1. LaTi$_{2}$BiO$_{6}$ (R32): MACE-MPA-0 (machine-learned potential) lowest optical phonon frequency at Γ (imaginary shown as negative) -94.38 cm^-1
2. ZrTaSi$_{2}$ (R-3m): PET-MAD-S 1.6 (machine-learned potential) lowest optical phonon frequency at Γ (imaginary shown as negative) 145.7 cm^-1
3. ordered ScTa$_{0.5}$Nb$_{0.5}$O$_{4}$ (Immm): MACE-MPA-0 (machine-learned potential) lowest optical phonon frequency at Γ (imaginary shown as negative) -90.36 cm^-1
4. YNbO$_{4}$ (P2/c), -1% (010) biaxial strain: DFT-PBEsol lowest optical phonon frequency at Γ (imaginary shown as negative) 144.2 cm^-1, mean clamped-ion dielectric constant 4.992, long-wavelength refractive index n$_{∞}$ averaged over polarisation directions 2.234
5. B4 MgS: PET-MAD-S 1.6 (machine-learned potential) lowest optical phonon frequency at Γ (imaginary shown as negative) 88.82 cm^-1
6. CuPt-ordered In$_{0.5}$Ga$_{0.5}$Sb, 2 GPa: DFT (LDA) lowest optical phonon frequency at Γ (imaginary shown as negative) 32.69 cm^-1
7. ordered TiS$_{0.5}$Se$_{1.5}$ (P3m1): rev-vdW-DF2 lowest optical phonon frequency at Γ (imaginary shown as negative) 33.23 cm^-1
8. Cs$_{2}$HF (R-3m), +2.4% strain along [0001], no Poisson relaxation: PET-OMAD-S+D3(BJ) (machine-learned potential) lowest optical phonon frequency at Γ (imaginary shown as negative) 41.53 cm^-1
9. AgCuO (Cmme): DFT-PBEsol lowest optical phonon frequency at Γ (imaginary shown as negative) 33.84 cm^-1
10. InAl2GaO6 (R3), +2% biaxial strain in the (0001) plane: DFT-PBE lowest optical phonon frequency at Γ (imaginary shown as negative) 147.9 cm^-1, mean clamped-ion dielectric constant 4.135, long-wavelength refractive index n$_{∞}$ averaged over polarisation directions 2.034, birefringence n$_{∥}$ − n$_{⊥}$ relative to the optic axis -0.063
11. ZrGeO4 (P21): SevenNet-0 (machine-learned potential) (remark: doubtful: it relaxed to a cell whose proportions differ from the given one's by over 8%) lowest optical phonon frequency at Γ (imaginary shown as negative) 128.4 cm^-1
12. Mg2SSe (P-4m2): DFT-PBE lowest optical phonon frequency at Γ (imaginary shown as negative) 103.1 cm^-1, mean clamped-ion dielectric constant 4.344, long-wavelength refractive index n$_{∞}$ averaged over polarisation directions 2.084, birefringence n$_{∥}$ − n$_{⊥}$ relative to the optic axis 0.002